Calculations on S substituting for O in FeC6N6H8O2 (C2/m) (1 in 4) with HSE06 yield a calculated energy of the lowest unoccupied state relative to the highest occupied state of 3.120 eV, a net μ_spin per cell of 8 Bohr magnetons and a maximum local spin moment of 3.644 Bohr magnetons. With HSE06, we obtain for a neutral nitrogen interstitial (N_i) in ordered Sc0.5Ga0.25Al0.25N (I-4, no. 82) (supercell of 32 atoms) a calculated energy of the lowest unoccupied state relative to the highest occupied state of 1.627 eV, a net μ_spin per cell of 1 Bohr magnetons and a maximum local spin moment of 0.183 Bohr magnetons. Calculations on scandium replacing barium (ScBa) in CaC2-type BaO2 (8.33% Sc-doped) with r²SCAN yield a calculated energy of the lowest unoccupied state relative to the highest occupied state of 1.134 eV. Calculations on germanium replacing indium (GeIn) (site 2 of 6) in ordered In0.75Ga0.25As0.875Sb0.125 (Cm, no. 8) (1 of 18 replaced) with r²SCAN yield a calculated energy of the lowest unoccupied state relative to the highest occupied state of 0.000 eV. With mBEEF, we obtain for chalcopyrite CdGeAs2 (I-42d) a calculated energy of the lowest unoccupied state relative to the highest occupied state of 0.058 eV. Calculations on Fe substituting for In (site 3 of 3) in In6NPAs4 (C2) (1 in 24) with HSE06 yield a calculated energy of the lowest unoccupied state relative to the highest occupied state of 0.186 eV, a net μ_spin per cell of 5 Bohr magnetons and a maximum local spin moment of 3.673 Bohr magnetons. With SOGGA, we obtain for sodium replacing tantalum (NaTa) (3-fold site) in hexagonal perovskite Ta4Ba5O15 (1 of 4 replaced) a calculated energy of the lowest unoccupied state relative to the highest occupied state of 0.000 eV. With GGA-PBEsol, we obtain for a neutral O vacancy (site 2 of 3) in Rb4K2Fe2O5 (Cm) (26-atom cell) a calculated energy of the lowest unoccupied state relative to the highest occupied state of 0.138 eV. With GGA-PBEsol, we obtain for neutral antisite indium on the gallium sublattice (InGa) (next to 1 P and 3 Sb) in ordered In0.5Ga0.5P0.25Sb0.75 (P3m1, no. 156) (supercell of 32 atoms) a calculated energy of the lowest unoccupied state relative to the highest occupied state of 0.000 eV. Calculations on Ta substituting for Hf (next to 3 S and 3 Se) in Hf2SSe3 (P3m1) (1 in 8) with B3LYP yield a calculated energy of the lowest unoccupied state relative to the highest occupied state of 0.000 eV. Calculations on Cd substituting for In (site 1 of 3) in Ag3In2GaSe6 (C2) (1 in 4) with HSE06 yield a calculated energy of the lowest unoccupied state relative to the highest occupied state of 0.000 eV. Calculations on neutral antisite aluminum on the antimony sublattice (AlSb) (next to 2 Ga and 2 In) in ordered In0.25Ga0.5Al0.25Sb (P-4m2, no. 115) (supercell of 32 atoms) with TM yield a calculated energy of the lowest unoccupied state relative to the highest occupied state of 0.000 eV. Calculations on antimony replacing selenium (SbSe) (next to 6 Pb) in Sn2Pb3S3Se2 (Cm, no. 8) (1 of 6 replaced) with GGA-PBEsol yield a calculated energy of the lowest unoccupied state relative to the highest occupied state of 0.000 eV. With GGA-PBEsol, we obtain for P substituting for O (3-fold site) in M-type LuTaO4 (C2/c) (1 in 16) a calculated energy of the lowest unoccupied state relative to the highest occupied state of 0.302 eV. With HSEsol, we obtain for phosphorus replacing oxygen (PO) (site 1 of 3) in ZnMg5O6 (R32, no. 155) (1 of 24 replaced) a calculated energy of the lowest unoccupied state relative to the highest occupied state of 1.462 eV, a net μ_spin per cell of 1 Bohr magnetons and a maximum local spin moment of 0.433 Bohr magnetons. Calculations on hafnium replacing tantalum (HfTa) in TaBa3NaO6 (R-3c, no. 167) (1 of 4 replaced) with DD-PBE0 yield a calculated energy of the lowest unoccupied state relative to the highest occupied state of 0.000 eV, a net μ_spin per cell of 1 Bohr magnetons and a maximum local spin moment of 0.113 Bohr magnetons.